We ran HSE06 on a nearest-neighbor Sc_Hf–F_i pair in baddeleyite-type hafnium(IV) oxide (remark: Sc_Hf–F_i(0) can rearrange into a lower defect; the host may rearrange around Sc_Hf–F_i(0); Sc_Hf–F_i can rearrange into a lower defect; the host may rearrange around F_i(0); F_i can rearrange into a lower defect) and found that its binding energy of the complex (positive means attraction) for neutral defects is 0.92 eV.